Simulation summary

Q: What does r²SCAN on HSE06 geometries give for Co on La's site in hexagonal La2O3 [P-3m1] (charge +1, spin 5/2, about C3v symmetry, nucleus: O with 1 Co at 1.84 Å and 3 La at 2.40 Å, 1.84 Å from the atom with the most spin)?
A: The oxygen-17 quadrupole coupling constant (QCC) is -3.13 MHz and the net spin within the atom's Voronoi cell is 0.344 electrons.

Task: estimate the r²SCAN on HSE06 geometries result for a gallium–sulfur defect pair (Ga_Si–S_O) in α-quartz O2Si [P3221] (charge 0, spin 1/2, about C1 symmetry, nucleus: O with 2 Si at 1.59 to 1.62 Å, 3.02 Å from the atom with the most spin).
Answer: oxygen-17 quadrupole coupling constant (QCC) -5.06 MHz and net spin within the atom's Voronoi cell 0.031 electrons

Task: estimate the r²SCAN on HSE06 geometries result for substitutional zinc on the germanium site in rutile GeO2 (charge 0, spin 1, about Cs symmetry, nucleus: O with 2 Ge at 1.83 Å and 1 Zn at 1.98 Å, 2.81 Å from the atom with the most spin, mean of 2 alike).
Answer: oxygen-17 quadrupole coupling constant (QCC) 6.26 MHz and net spin within the atom's Voronoi cell 0.042 electrons

Task: estimate the r²SCAN on HSE06 geometries result for substitutional rhodium on the tin site in rutile O2Sn (charge 0, spin 1/2, about D2h symmetry, nucleus: O with 1 Rh at 1.97 Å and 2 Sn at 2.10 Å, 1.97 Å from the atom with the most spin, mean of 2 alike).
Answer: oxygen-17 quadrupole coupling constant (QCC) 5.51 MHz and net spin within the atom's Voronoi cell 0.107 electrons

Task: estimate the r²SCAN on HSE06 geometries result for a carbon–lanthanum defect pair (C_O–La_Hf) in ferroelectric orthorhombic HfO2 (charge 0, spin 1/2, on the O site with 4 Hf at a mean 2.18 Å, about C1 symmetry, nucleus: O with 1 C at 1.41 Å and 3 Hf at 2.27 to 2.32 Å, 1.41 Å from the atom with the most spin) (remark: the electron may be partly the host's own).
Answer: oxygen-17 quadrupole coupling constant (QCC) -7.32 MHz and net spin within the atom's Voronoi cell 0.128 electrons

Task: estimate the DD-PBE0 on HSE06 geometries result for P on Si's site next to Ti on Hf's site in HfSiO4 [I41/amd] (charge 0, spin 1/2, about C2v symmetry, nucleus: O with 1 Si at 1.63 Å, 1 Ti at 2.09 Å and 1 Hf at 2.21 Å, 2.09 Å from the atom with the most spin, mean of 2 alike) (remark: the sign means little, as η is near 1).
Answer: oxygen-17 quadrupole coupling constant (QCC) -2.82 MHz

Q: What does DD-PBE0 on HSE06 geometries give for an yttrium–hydrogen defect pair (Y_Zr–H_i) in ordered Hf0.5Zr0.5O2 [Pc] (polar orthorhombic phase, Hf and Zr in alternate (001) planes, charge -1, spin 1/2, about C1 symmetry, nucleus: O with 2 Hf at 2.13 to 2.28 Å and 2 Zr at 2.14 to 2.21 Å, 2.21 Å from the atom with the most spin) (remark: this charge is never the stable one; the sign means little, as η is near 1)?
A: The oxygen-17 quadrupole coupling constant (QCC) is 1.25 MHz.

Q: What does r²SCAN on HSE06 geometries give for an iron–zinc defect pair (Fe_Ga–Zn_Ga) in monoclinic Ga2O3 (charge 0, spin 2, on the Ga site with 4 O at a mean 1.84 Å and the Ga site with 6 O at a mean 2.00 Å, about C1 symmetry, nucleus: O with 3 Ga at 1.88 to 2.12 Å and 1 Fe at 1.99 Å, 1.99 Å from the atom with the most spin)?
A: The oxygen-17 quadrupole coupling constant (QCC) is 2.13 MHz and the net spin within the atom's Voronoi cell is 0.041 electrons.

Q: What does r²SCAN on HSE06 geometries give for substitutional chromium on the magnesium site in rock-salt MgO (charge 0, spin 2, about D4h symmetry, nucleus: O with 5 Mg at 2.05 to 2.11 Å and 1 Cr at 2.17 Å, 2.17 Å from the atom with the most spin, mean of 4 alike)?
A: The oxygen-17 quadrupole coupling constant (QCC) is -0.32 MHz and the net spin within the atom's Voronoi cell is 0.060 electrons.

Task: estimate the PBEsol on HSE06 geometries result for a germanium–germanium defect pair (Ge_Al–Ge_Al) in corundum (Al2O3) (charge +1, spin 1/2, about C3 symmetry, nucleus: O with 3 Al at 1.85 to 2.00 Å and 1 Ge at 1.89 Å, 1.89 Å from the atom with the most spin, mean of 3 alike) (remark: this charge is never the stable one; the sign means little, as η is near 1).
Answer: oxygen-17 quadrupole coupling constant (QCC) 2.64 MHz

Task: estimate the r²SCAN on HSE06 geometries result for a scandium–scandium defect pair (Sc_Zr–Sc_Zr) in monoclinic O2Zr (charge -1, spin 1/2, about C1 symmetry, nucleus: O with 3 Zr at 2.05 to 2.20 Å, 2.72 Å from the atom with the most spin) (remark: this charge is never the stable one).
Answer: oxygen-17 quadrupole coupling constant (QCC) -1.46 MHz and net spin within the atom's Voronoi cell 0.061 electrons

Q: What does r²SCAN on HSE06 geometries give for a nitrogen–vacancy defect pair (N_O–V_O) in C-type O3Y2 (charge +2, spin 1/2, about C1 symmetry, nucleus: O with 4 Y at 2.22 to 2.42 Å, 4.16 Å from the atom with the most spin)?
A: The oxygen-17 quadrupole coupling constant (QCC) is -1.32 MHz and the net spin within the atom's Voronoi cell is 0.019 electrons.

Q: What does r²SCAN on HSE06 geometries give for substitutional ruthenium on the titanium site in antiferrodistortive O3SrTi (charge 0, spin 1, about C1 symmetry, nucleus: O with 1 Ti at 1.89 Å, 1 Ru at 2.00 Å and 3 Sr at 2.68 to 2.78 Å, 2.0 Å from the atom with the most spin) (remark: some of the distortion may be the host's own)?
A: The oxygen-17 quadrupole coupling constant (QCC) is -3.62 MHz and the net spin within the atom's Voronoi cell is 0.036 electrons.

Task: estimate the r²SCAN on HSE06 geometries result for substitutional iridium on the zinc site in B4 OZn (charge +2, spin 1/2, about Cs symmetry, nucleus: O with 4 Zn at 1.93 to 1.98 Å, 4.87 Å from the atom with the most spin, mean of 2 alike) (remark: sensitive to the k-mesh).
Answer: oxygen-17 quadrupole coupling constant (QCC) -0.46 MHz and net spin within the atom's Voronoi cell 0.003 electrons